Calculated properties

PET-OMat-S (machine-learned potential) predicts that trigonal B<sub>4</sub>N<sub>2</sub>PAs (space group #156) has a bulk modulus of 192 GPa.
PET-OMat-S (machine-learned potential) predicts that CdAg2VS4 (space group I-4) has a formation energy from the elements of -0.47 eV per atom.
DFT (PBEsol) gives monoclinic Zn<sub>4</sub>S<sub>2</sub>SeTe (space group #6) (under uniaxial strain of -1.6% in the [100] direction) (remark: doubtful) an average ε<sub>∞</sub> of 7.131 and a zero-frequency electronic refractive index (directional average) of 2.670.
OFR2 predicts that orthorhombic Sc<sub>2</sub>ZrGa (space group #25) has a formation energy from the elements of -0.26 eV per atom.